DFT results

1. TaS2, 2D slab, two layers, turned 180°, S over Ta: PBE+D3(BJ) mean density of states in a window of roughly ±0.2 eV centred on E_F 0.745 states/eV per atom, bilayer binding energy 0.502 J m⁻²